Computed values

| formula | space group | case | method | remark | volume [Å³ per atom] |
|---|---|---|---|---|---|
| Ta$_{5}$Pd$_{2}$ | I4/mmm, tetragonal | (001) in-plane biaxial strain of +0.8% | MACE-MPA-0 (machine-learned potential) | - | 17.4 |
| V2Al2Zn | P-1 | - | HISS | doubtful: it relaxed to a cell whose proportions differ from the given one's by over 8% | 14.1 |